Crystal & Symmetry & System & Method & Remark & Result \\
\hline
amorphous In-Zn-O with In:Zn = 1:5 & - & O atom (bonded to 2 In and 2 Zn at 2.00 to 2.23 Å), defect-free, melt-quenched sample 5 & HSE06 on r2SCAN geometries & such values missed their lab check; a learned potential made the glass & NQCC C_Q for ¹⁷O -2.81 MHz \\
amorphous In-Zn-O with In:Zn = 1:1 & - & Zn atom (bonded to 4 O; 3.85 Å from the defect) at an O vacancy (charge +2; the missing O was bonded to 4 In; nearest metals In at 2.6 Å, In at 2.7 Å, In at 2.7 Å, In at 2.8 Å and Zn at 3.4 Å) & r2SCAN & such values missed their lab check; a learned potential made the glass; includes a lasting rearrangement of the glass & C_Q(⁶⁷Zn) 23.8 MHz; η (EFG) 0.79 \\
amorphous multicomponent oxide with In, Ga and Zn cations in a mole ratio of 2:1:3 & - & O atom (bonded to 1 In, 2 Ga and 1 Zn; 3.99 Å from the defect) at interstitial H (charge +1; as a hydroxyl; nearest metals Zn at 2.4 Å, In at 2.5 Å, Zn at 2.7 Å, In at 2.7 Å and Ga at 3.0 Å) & HSE06 on r2SCAN geometries & such values missed their lab check; a learned potential made the glass; includes a lasting rearrangement of the glass & NQCC C_Q for ¹⁷O 3.13 MHz \\
fluorinated monoclinic HfO2(-111), with 18.3 F per nm² & - & ligand transfer F* + CF3COOH → CF3COO* + HF, which hands CF3COO to a top Hf atom (originally bonded to 5 F and 3 O), 1.31 nm² cell & RPBE//r2SCAN+rVV10 & not checked against measurements; the starting site has a lower form; the surface is metastable, as it has a lower form & initial-state adsorption energy E_ads (negative values indicate binding) -0.01 eV \\
N on O's site in amorphous In-Ga-Zn oxide (In:Ga:Zn = 5:1:6) & - & at an O site originally bonded to Ga at 1.82 Å, Zn at 1.85 Å, In at 2.06 Å & r2SCAN & a learned potential made the glass; not checked against measurements, and a related check on crystals missed; one site in one model & (−1/+1) defect level above the top of the valence band 0.68 eV \\
GaAl3P4 & P-43m & interstitial H, an ordered alloy & DD-RSH-CAM & - & H–P nearest-neighbour bond length for charge +1 1.41 Å; H–Al nearest-neighbour bond length for charge -1 1.95 Å \\
alpha-quartz silica & P3_221 & mercury-on-silicon substitution, charge +1, spin 3/2, about C1 symmetry, nucleus: Si with 4 O at 1.60 to 1.67 Å, 1.67 Å from the atom with the most spin & DD-PBE0 on HSE06 geometries & a lower, rearranged state exists; the ground state is unsure; the isotropic part lacks core polarization & ²⁹Si isotropic hf coupling (Axx + Ayy + Azz)/3 11.8 MHz; anisotropic ²⁹Si hyperfine constant b (A∥ = a + 2b) -0.27 MHz \\
TiN(111)/Hf0.5Zr0.5O2 (orthorhombic)/TiN(111) + 5.6 O/nm² & - & Ti atom (bonded to 4 N at 2.05 to 2.13 Å and 2 O at 2.14 to 2.21 Å; bonded to the added N; in the electrode's outer plane that the polarization points towards) at N on O's site (1.5 Å outside the electrode's outer plane that the polarization points towards) in a stack & LAK ΔSCF on r2SCAN geometries & atoms' shifts narrowly missed their lab check; one small model of the interface; the oxide has a head-to-head domain wall & Ti 2p3/2 BE (vs. EF, calibrated to one measured line) 454.71 eV; Ti 2p XPS peak shift on the binding-energy scale, measured from the mean position inside the defect-free electrode -0.31 eV \\
amorphous Ga-Zn oxide (Ga:Zn = 1:1) & - & Ga atom (bonded to 4 O; 3.03 Å from the defect) at an O vacancy holding two H (charge +2; as one H on metal and a hydroxyl; the missing O was bonded to 2 Ga and 1 Zn; nearest metals Zn at 1.7 Å, Ga at 1.8 Å, Ga at 3.0 Å, Ga at 3.1 Å and Ga at 3.6 Å) & r2SCAN & such values missed their lab check; a learned potential made the glass; includes a lasting rearrangement of the glass & gallium-71 quadrupolar coupling C_Q -17.8 MHz; η (EFG) 0.19 \\
OH-functionalized silicon (111) with a single Si-OH bond at each outermost atom & - & etch step (*Si)3Si(OH) + HF(g) → (*Si)2SiF(OH) + *SiH (HF breaking the Si-Si back bond), computational cell spanning 1.15 nm² in the surface plane & RPBE//r2SCAN+rVV10 & r2SCAN+rVV10 missed its lab check on barriers & forward barrier from the adsorbed state 1.86 eV; ΔE‡ measured from the separated reactants 1.46 eV; back-reaction barrier 1.54 eV \\
gaseous styrene & - & - & binary-encounter-Bethe (BEB) theory on G0W0 levels//ωB97X-D3(BJ) & not checked against measurements & electron-impact TICS at 10 eV 0.401 Å²; electron-impact TICS at 12 eV 1.26 Å²; electron-impact TICS at 15 eV 3.32 Å²; electron-impact TICS at 20 eV 7.43 Å²; electron-impact TICS at 30 eV 13.5 Å²; electron-impact TICS at 50 eV 18.3 Å² \\
F on O's site in amorphous In-Zn oxide (In:Zn = 1:3) & - & at an O site originally bonded to Zn at 1.95 Å, Zn at 1.99 Å, Zn at 2.04 Å, In at 2.08 Å & r2SCAN & a learned potential made the glass; not checked against measurements; one site in one model; one of its charges may have a lower form; may include the glass's own relaxation; the ion has left its site, so it's more like an interstitial near a neutral vacancy; includes a lasting rearrangement of the glass; in a larger cell the conduction band may take its electrons & (−1/+1) defect level below the bottom of the conduction band -1.10 eV \\